{"formula": "RuCl2(CO)2 + Si2H6 → Ru(SiH3)2Cl2(CO)2 (gas phase, oxidative addition)", "xc": "ωB97X-D3(BJ)", "Ru partial charge in the first reactant (Hirshfeld scheme) [e]": 0.47, "length of the reacting Si–Si bond in the second reactant [angstrom]": 2.33, "Mayer bond order of the reacting Si–Si bond in the second reactant": 0.95, "net atomic charge of the reacting Si in reactant 2 by Hirshfeld partitioning [e]": 0.2}
{"formula": "reaction RuCp2* + O* → Ru(cyclo[CCHCHCHCH])(Cp)* + OH* on Ru(0001) precovered with 5.0 O per nm²", "case": "1.59 nm² cell", "xc": "harmonic transition-state theory on rev-vdW-DF2", "remark": "this method missed its lab check on clean surfaces' barriers; only an estimate, as no saddle converged; may be too fast, as any rise to the separated fragments isn't counted", "log10 of the forward rate coefficient in s⁻¹ per surface site at 200 °C, for unit coverages of the reactants": 4.9, "log10 of the forward rate coefficient in s⁻¹ per surface site at 300 °C, for unit coverages of the reactants": 6.2, "log10 of the forward rate coefficient in s⁻¹ per surface site at 400 °C, for unit coverages of the reactants": 7.2}
{"formula": "Si(111) surface with each outermost Si atom capped by one H atom", "case": "O atom (in C2H5O2; bonded to H and C) of reacted acetic acid (turned into C2H5O2 (with H from the slab, on Si)), coverage 0.87 per nm²", "xc": "PBEsol ΔSCF on r2SCAN+rVV10 geometries", "remark": "other products may be lower", "binding energy E_b of the oxygen 1s level with respect to the vacuum level of the surface without adsorbates (calibrated to one measured line) [eV]": 537.71}
{"formula": "wurtzite GaN with 16.7% In on the cation sublattice", "case": "(0001) film at 0% biaxial strain, one quasi-random Ga40In8N48 cell", "xc": "LDA", "remark": "the same calculation in r2SCAN+rVV10 missed its lab check", "in-plane optical dielectric constant (perpendicular to c)": 6.05, "extraordinary component of the high-frequency dielectric tensor, E ∥ c": 6.24}
{"formula": "In-Ga-Zn oxide (amorphous, 5:1:3 metal atomic ratio)", "case": "Zn atom (neighbours O at 1.90, 1.93 and 2.00 Å; nearest metal Zn at 2.94 Å; 2.0 Å from the defect) at an O vacancy (charge +1; the missing O was bonded to 1 Ga and 2 Zn; nearest metals Ga at 1.8 Å, Zn at 2.0 Å, Zn at 2.2 Å, In at 2.9 Å and Ga at 3.4 Å)", "xc": "r²SCAN", "remark": "not checked against measurements; a learned potential made the glass; the isotropic part lacks core polarization; this form is never the stable one in HSE06", "isotropic value of the ⁶⁷Zn hyperfine A tensor [MHz]": 106, "⁶⁷Zn hyperfine tensor eigenvalue closest to zero [MHz]": 99.0, "intermediate-magnitude ⁶⁷Zn A-tensor principal component [MHz]": 101, "largest-magnitude principal value of the ⁶⁷Zn hyperfine tensor [MHz]": 119}
{"formula": "the aqueous cleavage of the Si-N bond of Si(OSi(OH)3)(OH)2-NHSiH3 (a cluster model of nitride with silica on it) by H3PO4", "case": "3 further explicit waters, etchant at 1 mol/L, associative path", "xc": "ωB97M-V/SMD//B3LYP-D4", "remark": "this method missed its lab check; ωB97M-V's Si-N barriers are far below those from measured etch rates", "Gibbs free energy barrier at 25 °C (largest rise from the reactants or any preceding minimum) [kJ mol⁻¹]": 30.5, "log₁₀(k_TST/s⁻¹) per bond (25 °C, [etchant] = 1 M)": 7.5, "base-10 logarithm of the second-order rate constant per bond in L/(mol·s) from the Eyring equation at 25 °C and infinite dilution": 7.5}
{"formula": "splitting of CHNH* into co-products CH* and NH* on the (321) face of molybdenum", "xc": "harmonic transition-state theory on optB88-vdW//rev-vdW-DF2", "remark": "the same calculation in rev-vdW-DF2 missed its lab check on barriers", "lg(k_fwd/s⁻¹) at 200 °C": 7.6, "lg(k_fwd/s⁻¹) at 300 °C": 8.5, "lg(k_fwd/s⁻¹) at 400 °C": 9.3, "log10 k_b (s⁻¹ per site, unit coverages) at 300 °C": -1.1}
{"formula": "reactant complex of the gas-phase abstraction Ru(EtCp)(dmpd) + OH → Ru(cyclo[C(CHCH3)CHCHCHCH])(dmpd) + H2O", "case": "doublet; dmpd: 2,4-dimethylpentadienyl", "xc": "ωB97X-D3(BJ)", "S − S(separated reactants) at 298 K and 1 bar [J/(mol K)]": -135.3, "bond length d_Ru–O of the additional bond between the two reacting species [angstrom]": 2.57, "Ru–O Mayer BO (additional inter-reactant bond)": 0.43, "Hirshfeld group charge Q of the atoms originating from the first reactant [e]": 0.27, "net unpaired spin population on the atoms from the first reactant": 0.48}
{"formula": "Al2O3 glass", "case": "reaction Al-O + H2S → Al-SH + H-O of one molecule with one Al-O bond, at one 1.82 Å bond picked as typical, with the attacked Al bonded to 5 O, and the leaving O to 3 Al at angles of 118° and 132° to the bond", "xc": "PBE0-D3(BJ) on r2SCAN+rVV10 geometries", "remark": "the same calculation in r2SCAN+rVV10 missed its lab check on reaction energies; a learned potential made the glass; other bonds change too; the search is unsure in glasses with a metal; the attacked bond doesn't fully break; includes a lasting rearrangement of the glass", "ΔE_rxn (vs. free molecule + empty glass, negative = favourable) [eV]": 2.54}
{"formula": "o-HfO2", "sg": "Pca21", "case": "V_O-V_Hf associate, charge -1, spin 1/2, on the O site with 3 Hf at a mean 2.10 Å, about C1 symmetry, nucleus: O with 3 Hf at 2.06 to 2.21 Å and 1 O at 2.22 Å, 2.22 Å from the atom with the most spin", "xc": "HSE06", "remark": "this charge is never the stable one; the electron may be partly the host's own", "¹⁷O isotropic hyperfine coupling constant [MHz]": -54.6, "anisotropic ¹⁷O hyperfine coupling constant b (A∥ = a + 2b) [MHz]": -45.8, "¹⁷O quadrupolar coupling constant C_Q [MHz]": -3.85, "quadrupole asymmetry parameter": 0.21, "spin density integrated over the atom's Voronoi cell [electrons]": 0.275, "PAW-sphere s spin population of the atom [electrons]": 0.009}
{"formula": "Dy-doped monoclinic HfO2 (P21/c) with Dy on 12.5% of cation sites and charge-compensating vacancies on 3.12% of O sites", "case": "stress-free, one quasi-random Hf28Dy4O62 cell", "xc": "HSE06", "remark": "not checked against measurements; 4f levels left out", "computed bandgap (counting any defect levels) [eV]": 5.32}
{"formula": "α-quartz SiO2", "case": "N_O, charge 0, spin 1/2, about C1 symmetry, nucleus: Si with 3 O at 1.61 to 1.62 Å and 1 N at 1.70 Å, 1.7 Å from the atom with the most spin, mean of 2 alike", "xc": "DD-PBE0 on HSE06 geometries", "remark": "the isotropic part lacks core polarization", "²⁹Si isotropic hyperfine coupling constant [MHz]": 41.6, "²⁹Si dipolar hyperfine coupling T (A∥ = a_iso + 2T) [MHz]": -0.86}
{"formula": "Mo2BC", "sg": "Cmcm", "case": "r2SCAN structure, axes c < a < b", "xc": "HSE06", "remark": "the lattice has imaginary phonons at 295 K in one or more functionals", "Sharvin conductance per unit area through the (111) plane [×10¹⁵ S/m²]": 0.745}
{"formula": "the gas-phase ion-pair formation e⁻ + OsO2Cl → OsOCl⁺ + O⁻ + e⁻", "xc": "ωB97M-V//ωB97X-D3(BJ)", "remark": "not checked against measurements; a ground state's spin is unsure", "thermochemical threshold E_th(0 K) [eV]": 13.68}
{"formula": "methyl-terminated OSG (SiCOH) with Me/Si ≈ 0.67 (Si27C18O45H54 cell)", "case": "reaction Si-CH3 + H2 → Si-H + CH4 of one molecule with one Si-CH3 bond, at one 1.83 Å bond picked as typical, with the attacked Si bonded to 3 O and 1 C, and the leaving C to 3 H and 1 Si at angles of 109°, 110° and 113° to the bond", "xc": "r2SCAN+rVV10", "remark": "barely checked against measurements; the glass is a bond-switching model; other bonds change too; probably about 0.2 eV too low, to judge by coupled cluster on molecules", "transition-state energy relative to the gas-phase molecule and pristine glass [eV]": 2.99, "reaction barrier measured from the molecule's most stable state beside the bond [eV]": 3.08}
{"formula": "S substituting for Co at the Σ9 (221)[1-10] symmetric tilt grain boundary in fluorite CoSi2", "case": "one solute atom per 1.27 nm²", "xc": "GGA-PBEsol", "remark": "not checked against measurements", "solute segregation energy to the energetically preferred site from a substitutional site in bulk CoSi2 (negative if bound) [eV]": -0.03}
{"formula": "clean Cu(111)", "case": "reaction MoCl5 → MoCl4* + Cl* at a full inhibitor layer of ethanol (bound by EtOH → C2H5O* + ½ H2; 4.7 per nm²), 1.48 nm² cell, gas at 10 Pa", "xc": "transition-state theory on r2SCAN+rVV10", "remark": "not checked against measurements; an unconfirmed saddle; the inhibitors move aside, over an unknown barrier; with estimated vibrations", "base-10 logarithm of the Arrhenius A factor for reaction from the adsorbed precursor state in s⁻¹ at 400 °C": 13.2, "lg(k/s⁻¹) for the reaction starting from the adsorbed state, 400 °C": 9.3}
{"formula": "a Si dangling bond (backed by one Ge, one O and one Si) with Al in place of the Si near the interface of HfO2/SiO2 on Si0.75Ge0.25(001) strained to Si", "case": "0.6 Å into the Si0.75Ge0.25 from interface 1, the upper (001) face of Si0.75Ge0.25 against SiO2", "xc": "HSE06", "remark": "one site in one model", "total spin magnetisation in charge state 0 [μB]": 0.00, "d_min of the Al atom (bond to O, q = 0) [angstrom]": 1.702, "intrinsic atomic orbital charge, Al atom, q = 0 [e]": 0.73}
{"formula": "a-In-Ga-Zn-O (In:Ga:Zn = 1:1:2) containing an Cl_i defect", "case": "at a site where it rests at charge -1 as a chloride ion, with Cl bonded to Ga at 2.61 Å, In at 2.62 Å, In at 2.70 Å, Fermi level at the conduction band minimum, against ½Cl2", "xc": "HSE06 (relaxed in HSE06)", "remark": "a learned potential made the glass; not checked against measurements; one site in one model", "formation energy in charge state -1 [eV]": -1.01}
{"formula": "In-Ga-Zn oxide (amorphous, 1:3:2 metal atomic ratio)", "case": "Ga atom (bonded to 4 O; 2.64 Å from the defect) at an O vacancy (charge +2; the missing O was bonded to 1 In and 3 Ga; nearest metals Ga at 2.2 Å, In at 2.3 Å, Ga at 2.5 Å, Ga at 2.6 Å and Ga at 3.0 Å)", "xc": "HSE06 on r2SCAN geometries", "remark": "such values missed their lab check; a learned potential made the glass", "⁷¹Ga quadrupole coupling C_Q (eQV_zz/h) [MHz]": 31.1}
{"formula": "solid In(CH2SiMe3)3 (CH2SiMe3 has SMILES C[Si](C)(C)[CH2-])", "case": "molecular crystal, space group P-1, 2 formula units per primitive cell", "xc": "rev-vdW-DF2", "remark": "this method missed its lab check on differences between like compounds", "ΔZPE of sublimation [kJ mol⁻¹]": -5.7}
{"formula": "lone copper adatom on suspended monolayer graphene with a single C vacancy whose 3 bordering atoms are all nitrogen substitutionals", "xc": "HSE06+rVV10 on r2SCAN+rVV10 geometries", "remark": "not checked against measurements; leaving the opening costs more", "through-plane migration barrier across the sheet from the landing site [eV]": 1.27}
{"formula": "one Nb atom on unsupported monolayer h-BN with a four-atom pore (one B and its three neighbours missing)", "xc": "r2SCAN+rVV10", "remark": "this method missed its lab check", "binding energy at the most stable site, relative to the free atom (positive = bound) [eV]": 3.17, "E_f at the lowest-energy site (μ_Nb = bulk Nb) [eV]": 3.59, "energy of the lowest-energy site referenced to the adatom on the pristine sheet [eV]": -2.24}
{"formula": "clean Si0.75Ge0.25(001)-2×1", "case": "band of the Si-H stretch of SiH bonded to Ge and two Si (one mode per cell) at the reacting site after the step SiH4(g) → SiH3* + H* (at the two atoms of one dimer (bare Si and bare Si)), 2.4 nm² cell", "xc": "r2SCAN+rVV10", "remark": "the product may have lower forms", "band position (harmonic approximation) [1/cm]": 2156, "Morse-corrected vibrational frequency [1/cm]": 2076, "harmonic frequency with H replaced by D [1/cm]": 1551}